First-principles data

formula	space group	method	result
Zr6IrSn2	P-62m	r2SCAN	average Bader volume per Zr atom 18.0 Å3; average Bader volume per Ir atom 29.0 Å3; average Bader volume per Sn atom 30.7 Å3
Yb3InC	Pm-3m	r2SCAN	absolute local spin moment on Yb including SOC 0.30 Bohr magnetons; absolute local spin moment on In including SOC 0.16 Bohr magnetons; absolute local spin moment on C including SOC 0.10 Bohr magnetons; total spin moment (SOC included) 1.43 μB per formula unit
CsClO3	R3m	r2SCAN	average Bader volume per Cs atom 35.7 Å3; average Bader volume per Cl atom 12.1 Å3; average Bader volume per O atom 16.8 Å3
Ca2MgZn	P4/mmm	r2SCAN	ρλ along the worst axis 13.3 ×10⁻¹⁶ Ω m²
ScPt2Cu	I4/mmm	r2SCAN	imaginary part of the interband dielectric function at 3 eV 17; imaginary part of the interband dielectric function at 5 eV 12
TiO(SeO4)	C2/c	r2SCAN	mean Bader effective charge Q_B of Ti 2.39 e; mean Bader effective charge Q_B of Se 3.06 e; mean Bader effective charge Q_B of O -1.09 e
Rb3La2PuTe6	C2/m	r2SCAN+rVV10	effective mass of electrons 21.00 mₑ
AgIrAsO6	P-31c	r2SCAN	second-order elastic constant C11 279 GPa; second-order elastic constant C12 145 GPa; second-order elastic constant C13 49.4 GPa; second-order elastic constant C33 76.0 GPa; second-order elastic constant C44 12.9 GPa; second-order elastic constant C15 -5.0 GPa